DFT results

Task: estimate the HSEsol result for a two-dimensional (2D) nanosheet of monoclinic ReTaS$_{4}$ [Pm, No. 6] (1 layer).
Answer: theoretical VBM–CBM gap 1.90 eV

Q: What does SevenNet-l3i5 (machine-learned potential) give for CsKSiF6 [F-43m]?
A: The enthalpy of formation is -3.18 eV/atom.

Q: What does r²SCAN+D3(BJ) give for Sc on the Ti site in monoclinic SnTiSSe$_{3}$ [Pm, No. 6] (25% Sc)?
A: The unit-cell parameter a is 5.931 Å, the b-axis lattice constant is 3.679 Å, the cell length c is 6.542 Å, the mean dopant–neighbour distance over the 6 closest atoms is 2.669 Å and the relative change in volume per atom is 0.254 %.

Task: estimate the MACE-MPA-0 (machine-learned potential) result for monoclinic AgNi$_{2}$Pt$_{6}$Fe$_{3}$ [C2/m, No. 12].
Answer: atomic volume 14.3 Å³ per atom

Q: What does MACE-MPA-0+D3(BJ) (machine-learned potential) give for Br on the O site in α-PtO$_{2}$ [P$\bar{3}$m1, No. 164] (1 in 18)?
A: The substitution energy E$_{sub}$ is 1.46 eV.

Q: What does EAM (force field) give for cubic WTa [Pm$\bar{3}$m, No. 221]?
A: The compression modulus is 243 GPa.

Task: estimate the PBE+D3 result for a neutral Mg vacancy (site 3 of 3) in Mg3As2 [P42/nmc] (40-atom cell, Mg-rich) (remark: doubtful: it includes the strain energy of another functional's geometry).
Answer: defect formation enthalpy ΔH$_{f}$ 3.34 eV

Task: estimate the DFT-PBE result for trigonal K$_{9}$Te$_{3}$H$_{2}$F [P$\bar{3}$m1, No. 164] (remark: doubtful: it includes the strain energy of another functional's geometry).
Answer: enthalpy of mixing ΔH$_{mix}$ from the Pm$\bar{3}$m end members K$_{3}$TeF and K$_{3}$TeH -1.326 meV per atom

Q: What does DFT-r2SCAN give for the (0001) surface of ilmenite-type MgGeO$_{3}$ (4.6 Å film)?
A: The electron affinity χ is 1.32 eV.

Task: estimate the vdW-DF-C09 result for the (001) surface of monoclinic GeSiO$_{4}$ [P2$_{1}$, No. 4] (7.0 Å film).
Answer: electron affinity χ 4.91 eV

Task: estimate the DFT-PBE result for the (10-10) surface of SnSi3 [P-3m1] (10.5 Å film, hydrogen-capped).
Answer: ionization potential (IP) 4.26 eV

Task: estimate the LDA (VWN) result for the (110) surface of tetragonal NiFe$_{2}$Ru [P4/mmm, No. 123] (6.3 Å film).
Answer: near-Fermi-level density of states (DOS, window half-width ≈ 0.2 eV) 1.864 states/eV per atom, spin polarization ratio near the Fermi energy -13.91 % and highest spin magnetic moment among all atomic sites 2.824 μ_B

Q: What does PBE0@PBE give for the (100) surface of alpha-KHF$_{2}$ (11.2 Å film)?
A: The ionization potential (IP) is 10.46 eV.

Task: estimate the DFT (LDA) result for the (11$\bar{2}$0) surface of trigonal ZnCdSe$_{2}$ [P3m1, No. 156] (4.2 Å film).
Answer: surface formation energy 0.36 J/m^2

Task: estimate the DFT-PBE result for a neutral Si-on-C antisite in CSi7 [Amm2] (32-atom cell).
Answer: near-Fermi-level density of states (DOS, window half-width ≈ 0.4 eV) 0.085 states/eV per atom

Q: What does DFT-PBEsol give for a (111) film of CoSi2 (about 12 Å thick, with Cu for the outermost Si)?
A: The electron work function is 4.54 eV.

Q: What does DFT-PBE give for the (001) surface of rock-salt LiCl (10.3 Å film)?
A: The slab thickness between the outermost nuclei is 7.854 Å and the minimum atomic pair distance r$_{min}$ is 2.451 Å.

Q: What does DFT-PBE give for the (100) surface of orthorhombic FeW$_{2}$B$_{2}$ [Immm, No. 71] (9.5 Å film) (remark: doubtful)?
A: The electron work function is 4.67 eV.

Q: What does PET-OMAD-S (machine-learned potential) give for TaP [I41md]?
A: The atomic volume is 15.5 Å³ per atom.

Q: What does rev-vdW-DF2 give for the (010) In3GaAlP5 surface [Imm2, No. 44] (6.0 Å film)?
A: The electron affinity χ is 5.10 eV.

Q: What does BLYP give for the (100) surface of orthorhombic WVN$_{2}$ [Imm2, No. 44] (7.0 Å film)?
A: The electron work function is 4.28 eV.

Task: estimate the DFT-PBE result for the (11$\bar{2}$0) surface of rhombohedral SnGe [R$\bar{3}$m, No. 166] (8.8 Å film, hydrogen-capped).
Answer: electron affinity χ 4.26 eV

Task: estimate the DFT-PBE result for the (11$\bar{2}$0) surface of wurtzite CdS [P6$_{3}$mc, No. 186] (6.2 Å film).
Answer: electron affinity χ 4.00 eV
In the lab, CdS (P63mc) shows an electron affinity of 4.5 eV (n-type).

Q: What does DFT-PBE give for Si on the Ga site in tetragonal GaInCu$_{2}$Se$_{4}$ [I$\bar{4}$, No. 82] (1 in 4)?
A: The unit-cell parameter a is 5.778 Å, the cell length c is 11.56 Å, the mean dopant–neighbour distance over the 4 closest atoms is 2.450 Å and the relative change in volume per atom is 0.170 %.